Calculated properties

According to RPBE on rescaled r2SCAN geometries, B bound to the Ni vacancy in Al3Ni2 (space group P-3m1) (remark: not checked against measurements; the lowest interstitial has a host atom off its site, which may take a high barrier to reach; in the undisturbed crystal it would dissolve less, bind to vacancies more strongly and perhaps move faster) has a log₁₀ c_v for 50% B trapping at 100 °C (c_v in vacancies per host atom) of -15.4, a log₁₀ c_v for 50% B trapping at 400 °C (c_v in vacancies per host atom) of -8.4 and a log₁₀ c_v for 50% B trapping at 800 °C (c_v in vacancies per host atom) of -5.1.

According to r2SCAN with HSE06 band edges, a Ti interstitial (Ti_{i}) in luzonite AlGa3As4 (atomically ordered alloy) (remark: a lower state may be missing) has a zero-phonon line (ZPL) for electron capture at q = +2 of 1.18 eV, a lattice relaxation energy for electron capture by the +2 charge state of 0.10 eV and a luminescence band width at 300 K for capture of an electron by the defect with charge +2 of 0.17 eV.

According to PBEsol ΔSCF on r2SCAN+rVV10 geometries, a surface Ti atom (bonded to 4 O and Cl, and to F of the adsorbate; 2.6 Å below the adsorbate-free surface's top heavy atom) beside reacted F2 (split into 2 × F (on Ti)) on chlorinated rutile TiO2(110), with 2.6 terminal Cl and 2.6 bridging Cl per nm² (adsorbate coverage of 0.87 per nm²) (remark: its lab check passed, but had no case like this; the substrate's Ti line converged slowly; other products may be lower; less sure, as electrons probably drifted into a level that the hole pulls down; less sure for a transition metal in a compound) has a Ti 2p3/2 relative binding energy (substrate line set to zero) of 0.00 eV.

At the HSE06 on r2SCAN geometries level, an O atom (bonded to 2 In and 2 Zn; 3.57 Å from the defect) at interstitial H (charge -1; as a hydroxyl; nearest metals Zn at 2.4 Å, Zn at 2.5 Å, Zn at 2.6 Å, Zn at 2.8 Å and In at 3.3 Å) in amorphous In-Zn oxide (In:Zn = 1:1) (remark: such values missed their lab check; a learned potential made the glass; it may ionize in a larger cell; metals trap two of the electrons, and in HSE06 such forms are almost never as stable as charge +1) shows a ¹⁷O quadrupolar coupling constant C_Q of 1.17 MHz.

At the DD-r2SCAN level, Ga on Al's site next to a vacancy of Al in wurtzite AlN (space group P63mc) (net spin 3 μB at charge 0 and 2 μB at charge -1) (remark: such values missed their lab check) shows a PL band width W(0 K) for hole capture by the -1 state of 0.49 eV.

According to r2SCAN meta-GGA, Zn segregated at the Σ5 (310)[001] symmetric tilt grain boundary in fcc Ir (one segregated atom for every 0.94 nm² of boundary) (remark: not checked against measurements) has a surface segregation energy from a substitutional site in bulk Ir, solute left at its as-cleaved site (negative if bound) of -0.73 eV.

According to LAK on r2SCAN geometries, the F-43m GaSb host with aluminum incorporated at 3.12% of the gallium lattice positions (5.5×10²⁰ cm⁻³) (neutral dopant repeated periodically, cell clamped at the dopant-free r2SCAN+rVV10 lattice, SO coupling ignored) (remark: not checked against measurements) has an impurity potential seen by electrons 0.14 eV from E_C at a crystal momentum transfer of 0.89 Å⁻¹ (rms matrix element × V_cell) of 41 eV Å³.

According to HSE06-D3(BJ)//r2SCAN+rVV10 with a ωB97M-V cluster correction, the etch step (*N)2Si(OH)2 + H2O(g) + H2O(g) → (*N)Si(OH)3 + *NH + H2O(g) (H2O breaking the Si-N back bond, with a second H2O as the proton's relay; once the site has reacted with 1 H2O) on β-Si3N4(10-10) surface with 4.5 NH2 groups and 4.5 NH groups per nm² (cell area 1.32 nm²) (remark: not checked against measurements; a better way to the gas may need less) has an E_des of the gaseous product of 0.46 eV.